Computed values

With rev-vdW-DF2, we obtain for the band of the antisymmetric Ru-C stretch of CH bonded to two C and Ru (mixed with the skeletal bend at CH bonded to two C and Ru; 2 modes per cell) at the reacting site after the step RuCp2 → C10H9Ru* + H* (RuCp2 dissociates at a C-H bond of a ring) on Ru(0001) (clean) (1.0 nm² cell) (remark: the product may have lower forms) an avg. bond length (stretching bonds) of 2.188 Å.
Calculations on the reaction CCHCH2CHC* → CCHCHCHC* + H* on Pt(111) with rev-vdW-DF2 (remark: this method missed its lab check) yield an activation barrier relative to the adsorbed reactant of 1.16 eV.
With DD-PBE0 on HSE06 geometries, we obtain for a vacancy–aluminum defect pair (v_{O}–Al_{La}) in hexagonal lanthana (charge -1, spin 1/2, on the O site with 4 La at a mean 2.39 Å, about Cs symmetry, nucleus: La with 7 O at 2.36 to 2.77 Å, 4.01 Å from the atom with the most spin, mean of 2 alike) (remark: hardly checked against measurements for such a metal; the orbital term is left out, and may be large; the isotropic part lacks core polarization) an isotropic part of the ¹³⁹La hyperfine tensor of 7.74 MHz and an anisotropic ¹³⁹La hyperfine coupling constant b (A∥ = a + 2b) of 0.25 MHz.
With PBEsol ΔSCF on r2SCAN+rVV10 geometries, we obtain for an F atom (in ClF2; bonded to Cl, and to Zn of the surface) of reacted ClF3 (split into ClF2 (on O and Zn) and F (on Zn)) on wurtzite (B4) ZnO with a bare (10-10) surface (coverage 0.75 per nm²) (remark: not checked against measurements; other products may be lower; less sure, as electrons probably drifted into a level that the hole pulls down) a F 1s core-level shift vs. the mean of the 3 F atoms bonded to Cl in gas-phase ClF3 of -3.38 eV.
With hybrid DFT (HSE06), we obtain for a beryllium substitutional on zinc in cubic ordered ZnSe0.25S0.75 in P-43m, No. 215 (an ordered alloy) a nearest-neighbour distance dNN of Be (neighbour: S), charge 0 of 2.16 Å and a Be dopant offset from the lattice site at q = 0 of 0.00 Å.
With hybrid DFT (HSE06), we obtain for an Al vacancy near the interface of SiO2 on the polar faces of Al0.25Ga0.75N (3.1 Å into the Al0.25Ga0.75N from interface 1, the metal face, (0001), of Al0.25Ga0.75N against SiO2, at a site bonded to 4 N) (remark: one site in one model; a metastable level; a broken-symmetry spin state; this method missed its lab check) a (+1/0) charge transition level above the VBM of Al0.25Ga0.75N of 0.79 eV, a (+1/0) charge transition level below the CBM of Al0.25Ga0.75N of 2.93 eV, a (+1/0) charge transition level above the a-SiO2 VBM of 1.73 eV and a CTL (+1/0) depth below the a-SiO2 CBM of 5.75 eV.
Calculations on wurtzite ZnO co-doped with Li (8.33% of cation sites) and Y (8.33% of cation sites) (stress-free, one quasi-random Zn40Li4Y4O48 cell) with DFT (LDA) (remark: not checked against measurements) yield a thickness coupling coefficient kt² of 12.4 %.
With DFT (r2SCAN), we obtain for an O atom (bonded to 4 In; 2.75 Å from the defect) at interstitial H (charge -1; as a hydroxyl; nearest metals In at 2.4 Å, Zn at 2.5 Å, In at 2.7 Å, In at 2.9 Å and In at 2.9 Å) in amorphous In-Zn-O with In:Zn = 5:1 (remark: such values missed their lab check; a learned potential made the glass; it may ionize in a larger cell; metals trap two of the electrons, and in HSE06 such forms are almost never as stable as charge +1) a ¹⁷O quadrupole coupling constant (C_Q) of -1.57 MHz and an EFG tensor asymmetry of 0.54.
With rev-vdW-DF2, we obtain for CH3 on Mo(110) with 1.7 preadsorbed C6H6 per nm² (1.75 nm² cell) (remark: this method missed its lab check on clean surfaces; the clean surface's cell may differ in width) an adsorption energy difference from the bare surface (positive if weaker) of 0.08 eV.
Calculations on Ni(iPr-amd)2 adsorbed on Ni/Si-terminated NiSi(010) (axes b < a < c) (iPr-amd: N,N'-diisopropylacetamidinate) with rev-vdW-DF2 (remark: this method missed its lab check; the surface itself rearranges) yield an adsorbate binding energy (negative = attractive) of -3.66 eV and a reaction energy to form it from solid nickel and gaseous CH4, NH3 and H2 of 11.33 eV.
With r2SCAN with a full core hole, we obtain for the O atom (of those within 4 Å) whose 1s level changes most at an O vacancy (charge 0) in amorphous In-Zn oxide (In:Zn = 1:1) (remark: such values missed their lab check; a learned potential made the glass; some sites may ionize in a larger cell; some sites aren't minima in HSE06; some sites include a lasting rearrangement of the glass) a centre of gravity of the oxygen K-edge absorption spectrum in the range 528–548 eV (broadened by 1 eV, calibrated to the experimental ZnO peak), mean for the 3 sites with 3 In and 1 Zn nearest neighbours of 538.46 eV, a centre of gravity of the oxygen K-edge absorption spectrum in the range 528–548 eV (broadened by 1 eV, calibrated to the experimental ZnO peak), mean for the 7 sites with 1 In and 3 Zn nearest neighbours of 538.51 eV, an O K-edge XANES onset energy shift with respect to the same atom in the defect-free host, 25-site average of -0.21 eV, a shift in the O K-edge onset energy relative to the same atom in the defect-free structure, lowest value among 25 sites of -0.74 eV, a shift of the O K-edge absorption threshold with respect to the same atom in the absence of the defect, maximum across 25 sites of 0.33 eV and a 1σ dispersion of the change in onset position of the oxygen K absorption edge over 25 sites of 0.25 eV.
With HISS, we obtain for interstitial Ga near the interface of amorphous SiO2 on amorphous InGaZnO4 (model 2) (0.9 Å into the amorphous InGaZnO4 from interface 2, bonded to 5 O at charge +3, bonded to 3 O + 1 Si at charge +1) (remark: one site in one model; the glass itself may hold the carrier; includes a wider rearrangement of the stack; not converged with the cell's size; an unsure charge correction; the same calculation in HSE06 missed its lab check) a (+3/+1) charge transition level above the a-InGaZnO4 VBM of 3.45 eV.